First-principles data

amorphous InGaZnO_x (In/Ga/Zn molar ratio 2/3/1), O atom (bonded to 1 In and 2 Ga; 3.93 Å from the defect) at an O vacancy holding two H (charge 0; as two H on metals; the missing O was bonded to 1 In and 2 Ga; nearest metals Ga at 2.0 Å, In at 2.1 Å, Ga at 2.5 Å, In at 3.0 Å and Ga at 3.4 Å) by HSE06 on r2SCAN geometries (remark: such values missed their lab check; a learned potential made the glass) → ¹⁷O quadrupole coupling constant (C_Q) 5.45 MHz
indium gallium zinc oxide InGaZnO4 [P2/m], substitutional Si on the Ga site adjacent to a Ga vacancy, ordered cations, spin moment of 1 μB in the -1 charge state and 0 μB in the -2 charge state, with the -1 state in a metastable geometry by r2SCAN (remark: one charge is never the lowest (negative U); this method missed its lab check) → double acceptor level (-/2-) above E_v 0.75 eV, double acceptor level (-/2-) below E_c 1.04 eV
gas-phase reaction between Ga(C2H5)3 and atomic O yielding Ga(C2H4)(C2H5)2 and OH by abstraction by transition-state theory with Eckart tunneling on ωB97M-V//ωB97X-D3(BJ) (remark: in ωB97M-V at 300 °C it's limited by collisions, so only an upper bound; overstated, as the saddle lies below the reactants; the pair may be trapped as a complex) → log10 of the fraction of collisions leading to reaction at 100 °C (high-pressure limit) 0.0, log10 of the fraction of collisions leading to reaction at 200 °C (high-pressure limit) 0.0, log10 of the fraction of collisions leading to reaction at 300 °C (high-pressure limit) 0.0, log10 of the fraction of collisions leading to reaction at 400 °C (high-pressure limit) 0.0
atomic F on mixed-terminated (Al/Ir) IrAl(110) precovered with 15.6 Al/nm², A = 1.02 nm² by r2SCAN+rVV10//rev-vdW-DF2 (remark: the same calculation in rev-vdW-DF2 missed its lab check on clean surfaces; the surface itself rearranges) → surface binding energy of the adsorbate, E_b (negative if bound) -5.27 eV, change in adsorption energy relative to the clean surface (positive = weaker binding) -0.99 eV
gas-phase reaction LaCp2(SiH3) → LaCp2 + SiH3 by PBE0-D3(BJ) (remark: not checked against measurements) → ΔS(298 K, 1 bar) for the reaction 160 J/(mol K)
aqueous cleavage of the Si-O bond of Si(OH)3-OGe(OH)3 (a cluster model of SiGe's oxide) by two HF, reactants plus 3 explicit H2O, preformed etchant complex conc. 1 M, associative mechanism by ωB97M-V/C-PCM//B3LYP-D4 (remark: this method missed its lab check) → G_rel of the reactant complex (RC) at 25 °C, with the infinitely separated reactants set to zero 37.6 kJ/mol, ΔG_TS1 relative to the sum of the isolated reactants (Si–F bond making, T = 25 °C) 57.8 kJ/mol, free energy ΔG of the reaction intermediate referenced to infinitely separated reactants (adduct, 25 °C) 35.5 kJ/mol, ΔG(TS2, Si–O cleavage + H transfer) vs. separated reactants at 25 °C 39.4 kJ/mol, relative free energy of the product complex (PC) at 25 °C, with the sum of the isolated reactants set to zero 3.8 kJ/mol
monoclinic ZrO2 [P21/c], Se on O's site, on the O site with 4 Zr neighbours at a mean 2.21 Å, net spin 0 μB at charge +4 and 1 μB at charge +3, in a metastable form at charge +3 by HISS (remark: it has rearranged away from the named sites; one charge is never the lowest (negative U); such values missed their lab check) → E(q = +4, R_eq of q = +3) − E(q = +4, R_eq of q = +4) 2.39 eV, electron–phonon coupling strength (Huang–Rhys factor) in charge state +4, from the geometry of charge state +3 51, effective phonon energy at charge +4, +4/+3 configuration coordinate 44 meV, E(q = +3, R_eq of q = +4) − E(q = +3, R_eq of q = +3) 2.00 eV, electron–phonon coupling strength (Huang–Rhys factor) in charge state +3, from the geometry of charge state +4 62, effective phonon energy at charge +3, +4/+3 configuration coordinate 29 meV
CH2CHCH2-precovered Rh(211) (2.8 CH2CHCH2 per nm²) with adsorbed CHOH, A = 1.07 nm² by rev-vdW-DF2 → Bader charge on the adsorbate (net) -0.15 e, ΔΦ_ads 0.06 eV, largest harmonic frequency of the adsorbed species 3166 cm-1
α-quartz SiO2 [P3221], substitutional Al on the Si site adjacent to interstitial Na, charge 0, atom: Al with 4 O at 1.70 to 1.77 Å, part of the defect by r2SCAN ΔSCF (remark: such values missed their lab check, which had only other elements) → Al 2p binding energy minus that of aluminum substituting for silicon in charge state -1 1.24 eV, initial-state term of ΔE_B(Al 2p) (reference: Al on the Si site, defect charge -1) 1.24 eV, core-hole screening contribution to the Al 2p binding-energy shift with respect to substitutional Al_Si with charge -1 0.00 eV
an N vacancy with added S near the interface of SiO2 on the polar faces of GaN, 1.3 Å into the GaN from interface 1, the Ga face, (0001), of GaN against SiO2 by r2SCAN (remark: one site in one model; one charge is only metastable; the defect moves or rebonds away from this site; the same calculation in HSE06 missed its lab check) → defect transition level (+1/0) above E_V of GaN 2.43 eV
gas-phase protolysis Ir(MeCp)(chd) + HBr → Ir(chd)Br + MeCpH, MeCpH: 1-methylcyclopentadiene, chd: 1,3-cyclohexadiene by transition-state theory with Eckart tunneling on PBE0-D3(BJ)//ωB97X-D3(BJ) (remark: the same calculation in ωB97M-V missed its lab check on rates) → log10 rate constant (cm3 molecule-1 s-1, 100 °C, high-P limit) -25.6, log10 rate constant (cm3 molecule-1 s-1, 200 °C, high-P limit) -23.1, log10 rate constant (cm3 molecule-1 s-1, 300 °C, high-P limit) -21.5, log10 rate constant (cm3 molecule-1 s-1, 400 °C, high-P limit) -20.3
initially bare Si(100), with buckled dimers (p(2×2)), then modified (added HBr: 6.8 per nm²), recoil ejection of SiBr3(SiH) from the surface, kick along the outward normal to the group SiBr3(SiH) as a whole, which has 2 Si-Si bonds to the surface and whose Si lies 3.10 Å below the highest atom, 1.18 nm² cell at 0 K by r2SCAN → mean Si-Si anchoring bond length, pre-kick 2.37 angstrom, Si-Si bond length within the group (before the kick) 2.37 Å, mean silicon-bromine bond length within the group before the kick 2.22 angstrom, Si-H bond length within the group before the kick 1.47 angstrom, initial net Bader charge of the group -0.15 e
protolytic ligand substitution of RuCl4(g) with CH3CH(CH3)OH(g) that produces Ru(CH3CH(CH3)O)Cl3(g) and releases HCl(g) by ωB97X-D3(BJ) → r(H-O) for the reacting bond of reactant 2 0.96 angstrom, Mayer bond index for the H-O bond that reacts in the second reactant 0.98
a single W adatom on Cu(100) with Co in a quarter of its top layer by r2SCAN+rVV10 (remark: not checked against measurements; the adatom is metastable, as it's lower once it enters or rearranges the surface; probably depends on the cell's size; functionals disagree on its spin; the added element's arrangement is assumed) → E_a (exchange mechanism, adatom with surface atom) 0.601 eV
tungsten sulfide WS2, knocked-on tungsten atom, 2H stacking, PKA with 6 bonded S, 150-atom cell, 0 K, lattice from r2SCAN+rVV10, launched along [-1 0.52 0.48 0.11] (36° from a bonded neighbour), path 0.9 Å from the W atom 3.0 Å in front, one trajectory with 35.7 eV recoil energy by r2SCAN molecular dynamics → instantaneous KE of the primary recoil (t = 1056.52 fs) 0.25 eV
a free-standing (0001) film of 7 cation layers cut from wurtzite (P63mc) AlN, 2×2 cell, with 3 × (OH⁻ added on the positive face and H⁺ added on the negative face), doped with 1 In for Al per 33 Å² cell, dopants in the outermost cation layer at the polarization's negative face by PBEsol on r2SCAN+rVV10 geometries (remark: the same calculation in r2SCAN+rVV10 missed its lab check) → E_seg(In) vs. slab center, negative means segregation is favored -0.082 eV per In
the reaction Ru(CO)4* → Ru(CO)3* + CO* on Ru(0001) precovered with 7.9 O per nm², 1.02 nm² cell by harmonic transition-state theory on rev-vdW-DF2 (remark: this method missed its lab check on clean surfaces' barriers; a ligand is bound by another atom than usual) → log10 of the rate constant of the forward reaction in s⁻¹ at 200 °C 10.8, log10 of the rate constant of the forward reaction in s⁻¹ at 300 °C 11.2, log10 of the rate constant of the forward reaction in s⁻¹ at 400 °C 11.4
h-BN [P63/mmc], substitutional O on the N site adjacent to substitutional Si on the B site, at the measured lattice, charge +1, spin 1/2, about Cs symmetry, nucleus: B with 2 N at 1.40 to 1.43 Å and 1 O at 1.47 Å, 2.68 Å from the atom with the most spin, mean of 2 alike by HSE06 → nuclear quadrupole coupling constant of ¹¹B -3.39 MHz, asymmetry parameter η 0.87, atomic spin population (Voronoi partitioning) 0.005 electrons
bare CoSi2(111), ending in a Si-Co-Si trilayer, ordered monolayer of the carboxylic acid C19H38O2 (R-COOH → RCOO* + ½ H2, R = octadecyl), 5.47 molecules per nm², 2 per cell by rev-vdW-DF2 (remark: this kind of calculation missed its lab check; such tilts were far too large) → average inclination of the tails to the substrate normal 38 deg
the gas-phase protolysis Ta(CH3O)2Br3 + CH3OH → Ta(CH3O)3Br2 + HBr by PW6B95-D3(BJ)//ωB97X-D3(BJ) (remark: the same calculation in ωB97M-V missed its lab check on transition metals' reaction enthalpies) → enthalpy change from reactants to products at 298 K -4.3 kJ/mol
β-Si3N4 [P63/m], substitutional Bi on the Si site, charge -2, spin 1/2, about Cs symmetry, nucleus: Si with 4 N at 1.67 to 1.77 Å, 2.92 Å from the atom with the most spin, mean of 2 alike by PBEsol on HSE06 geometries → atomic spin population (Voronoi partitioning) 0.023 electrons
reaction OH* → H* + O* on Ni-terminated δ-Ni2Si(100) (axes b < a < c) precovered with 13.4 Si per nm², A = 1.05 nm² by rev-vdW-DF2 (remark: this method missed its lab check on clean surfaces' barriers; the barrier may be too high, as the path starts above the reactants' lowest state) → ΔE_a,app (covered − clean), with gas-phase reference states -1.04 eV
Nb in place of one W atom 1.5 Å below the W(100) surface by r2SCAN+rVV10 on rescaled rev-vdW-DF2 geometries (remark: the same calculation in rev-vdW-DF2 missed its lab check on pure metals) → substitutional formation energy E_form (Nb supplied by solid niobium, W removed to solid tungsten) -0.21 eV, solute segregation energy (zero at the corresponding site 4.6 Å deep, negative where this site is more stable) -0.02 eV
clean (10-10)-oriented AlN surface, C atom (in C4F3; bonded to F and 2 C) of reacted hexafluorobutadiene (split into 3 × F (on Al) and C4F3 (on Al and N)), at a coverage of 1.08/nm² by r2SCAN ΔSCF on r2SCAN+rVV10 geometries (remark: its lab check passed, but had no case like this; other products may be lower) → C 1s binding energy (referenced to the vacuum level of the adsorbate-free surface, calibrated to one measured line) 291.21 eV